Simulation summary

| Compound | Space group | Method | Result |
|---|---|---|---|
| orthorhombic PtAgIrNb | Pmmm | vdW-DF3-opt2 | density of states within about 0.2 eV of the Fermi level 1.078 states/eV per atom; mean Fermi velocity 2.874 10⁵ m/s |
| orthorhombic RuVO4 | Cmmm | PBEsol | lowest optical phonon at the zone centre (negative if imaginary) -401.1 cm⁻¹ |